First-principles data

the reaction ScCl* + H* → Sc* + HCl* on Al/Sc-terminated Al3Sc(111)
functional: r²SCAN+rVV10//rev-vdW-DF2
remark: the same calculation in rev-vdW-DF2 missed its lab check; no saddle, and the path may rise further
maximum energy along the proposed reaction path, relative to the separately adsorbed reactants: 3.12 eV

amorphous Ga-Zn-O with Ga:Zn = 1:1, Ga atom (neighbours O at 1.84, 1.86 and 1.87 Å; H at 1.57 Å; nearest metal Ga at 2.97 Å; 1.57 Å from the defect) at an O vacancy holding one H (charge -1; as H on metal; the missing O was bonded to 3 Ga; nearest metals Ga at 1.8 Å, Ga at 1.9 Å, Ga at 2.3 Å, Zn at 3.1 Å and Zn at 3.2 Å)
functional: r2SCAN
remark: such values missed their lab check; a learned potential made the glass; metals trap two of the electrons, and in HSE06 such forms are almost never as stable as charge +1
⁷¹Ga quadrupolar coupling constant C_Q: -10.1 MHz
η (EFG): 0.85

gaseous MoCl5(NHtBu), name: (tert-butylamido)pentachloromolybdenum
functional: binary-encounter-Bethe (BEB) theory on Hartree-Fock orbitals with an ωB97M-V threshold
remark: not checked against measurements; Hartree-Fock's electronic state may differ from DFT's
10 eV total electron ionisation (EI) cross-section: 0.00433 Å²
12 eV total electron ionisation (EI) cross-section: 0.369 Å²
15 eV total electron ionisation (EI) cross-section: 2.97 Å²
20 eV total electron ionisation (EI) cross-section: 9.96 Å²
30 eV total electron ionisation (EI) cross-section: 20.1 Å²
50 eV total electron ionisation (EI) cross-section: 28.8 Å²

Si DB with Si_2O backbonding near the HfSiO4/Si(001) interface, 0.6 Å into the Si from interface 2, the lower (001) face of Si against HfSiO4, total charge 0, reaction: Si• + H2O → Si-OH + H
functional: HISS
remark: one path at one site in one model; the bonds that change differ from those named; the released atom ends up bonded, not free; not checked against measurements
energy of the transition state with respect to the neutral dangling bond plus free H2O: 0.54 eV

fcc nickel, point defect P_Ni
functional: PBEsol
remark: the same calculation in RPBE missed its lab check
defect relaxation volume: -0.9 Å3
dE_f/dε for biaxial strain in the (111) plane, tension positive: 18 meV/%
strain coefficient of the formation energy for uniaxial stress along [100], tension positive: 3 meV/%

TiRuSi [Ima2], r2SCAN cell and atomic positions, with b > a > c
functional: PBEsol + Boltzmann transport with a constant relaxation time
remark: the same calculation in r2SCAN missed its lab check on Hall coefficients for a constant mean free path; a component's sign depends on the scattering that is assumed; so anisotropic that a polycrystal's value can lie far from the mean
low-field Hall coefficient R_0 for H ∥ a at T = 295 K: -2.25 ×10⁻¹⁰ m³/C
ordinary low-field Hall coefficient R_H for B ∥ b at 295 K (negative for electrons): 7.17 ×10⁻¹⁰ m³/C
ordinary part of the weak-field Hall coefficient at 295 K for H//c (R_H < 0 if electron-like): -4.62 ×10⁻¹⁰ m³/C
orientation-averaged normal Hall coefficient at 295 K (low field, negative for n-type conduction): 0.102 ×10⁻¹⁰ m³/C

gas-phase reaction Hdmap → CH3CHCHN(CH3)CH3 + H2O, Hdmap: 1-dimethylamino-2-propanol
functional: PBE0-D3(BJ)
TS imaginary mode frequency (absolute value): 2001 cm⁻¹
transition-state C–H bond length for the bond being broken: 1.383 Å
transition-state C–O bond length for the bond being broken: 1.918 Å
O-H separation at the saddle point for the nascent bond: 1.275 Å

bare TiN(100) slab, reaction C3H9Si* + H2 → C3H10Si + H* at a full inhibitor layer of chlorotrimethylsilane (bound by SiMe3Cl → SiC3H9* + Cl*; 2.2 per nm²), lateral cell area: 1.78 nm²
functional: r²SCAN+rVV10
remark: this method missed its lab check on layers' densities and losses
energy of the transition state with respect to the separated reactants: 0.70 eV
max ΔE‡ from a minimum on the path: 0.56 eV
adsorbed-product state energy with respect to the isolated reactants: -0.24 eV
reaction energy to the fully separated products, referenced to the separated reactants: 0.66 eV
product desorption energy: 0.90 eV

Mg–Ir pair (neutral atoms, isolated), ΔE = E_pair − ΣE_atom, lowest electronic state identified
functional: scalar-relativistic LDA
remark: not checked against measurements
interaction energy ΔE_int at 0.6 Å: 738.4 eV
interaction energy ΔE_int at 0.7 Å: 433.9 eV
interaction energy ΔE_int at 0.8 Å: 266.2 eV

sphalerite zinc telluride, point defect N_i
functional: DD-RSH-CAM
remark: a lower state may be missing; spin-orbit coupling matters here, and is left out; this method missed its lab check
trap level E_t − E_v (+/0): 0.44 eV
donor ionization energy (+/0): 2.36 eV
acceptor ionization energy (0/-): 1.42 eV
trap depth E_c − E_t (0/-): 1.39 eV
trap level E_t − E_v (-/3-): 2.31 eV
trap depth E_c − E_t (-/3-): 0.50 eV

gaseous V(OH)4, name: tetrahydroxovanadium
functional: ωB97X-D3(BJ)
Hirshfeld atomic charge of V: 0.60 e
min. Hirshfeld charge, single OH ligand: -0.16 e
highest sum of O and H Hirshfeld charges within one hydroxo ligand: -0.14 e
Hirshfeld spin population ρ_spin(V): 0.93
minimum hydroxo ligand spin population (Hirshfeld): 0.01
highest Hirshfeld spin population ρ_spin on a single OH ligand: 0.03

hydroxylated (-111) surface of monoclinic HfO2 with 2.3 terminal and 2.3 bridging OH groups per nm², Hf atom (in C2H7HfNO; bonded to O and N, and to 3 O of the surface) of the adsorbed product of the step (O)2Hf(NMe2)2* + H2O → (O)2Hf(NMe2)(OH)* + HNMe2 (earlier: Hf(NMe2)4 binds at O-H and loses NMe2 as HNMe2, then the grafted group loses NMe2 as HNMe2 to another O-H), θ = 0.76 nm⁻²
functional: r²SCAN ΔSCF on r²SCAN+rVV10 geometries
remark: its lab check passed, but had no case like this; the product may have lower forms; less sure for a transition metal in a compound
E_B(Hf 4f7/2) − E_B(substrate Hf 4f7/2): -0.38 eV
Hf 4f7/2 BE shift from the substrate line (initial-state part only): -0.68 eV
final-state contribution to the Hf 4f7/2 core-level shift relative to the substrate peak: 0.30 eV